First-principles data

Formula; Space group; Method; net magnetic moment μ [μ_B/atom]
rhombohedral CoTa; #166; LDA; 0.31